Calculated properties

When MgZrPtAg (F-43m, cubic) is calculated with DFT (LDA), the density of electronic states g(E) within roughly 0.2 eV on either side of the Fermi level is 0.668 states/eV per atom and the mean Fermi speed is 4.281 10⁵ m/s.
We ran MS2 on MoNi2 (Fd-3m, cubic) and found that its density of electronic states g(E) within roughly 0.2 eV on either side of the Fermi level is 0.889 states/eV per atom.
We ran PET-OMat-S (machine-learned potential) on Sn5SSe3Te (R3m, rhombohedral) (on the lattice of Ge5SSe3Te) and found that its lowest zone-center optical phonon frequency (negative if imaginary) is 48.83 cm⁻¹.
When CaAuSi (P4/nmm, tetragonal) is calculated with GAM, the density of electronic states g(E) within roughly 0.2 eV on either side of the Fermi level is 0.527 states/eV per atom.
Experimentally, unstrained CsF (rock salt, Fm-3m) has a band gap of 9.8 eV (mostly low-temperature values). When rock-salt CsF (Fm-3m, cubic) (+2.25% biaxial strain in the (001) plane) is calculated with r²SCAN+SOC, the computed bandgap energy is 5.88 eV.
We ran DFT (PBEsol) on Ba2SrPbTe4 (P2/m) and found that its mean high-frequency relative permittivity is 7.998 and its isotropically averaged refractive index n(λ → ∞) is 2.828.
We ran hybrid DFT (HSE06) on LaScGa2 (P4/mmm, tetragonal) and found that its average volume per atom is 22.6 Å³ per atom.
When ZrTe2 (R-3m, rhombohedral) is calculated with optB88-vdW, the density of electronic states g(E) within roughly 0.2 eV on either side of the Fermi level is 0.287 states/eV per atom and the mean Fermi speed is 4.436 10⁵ m/s.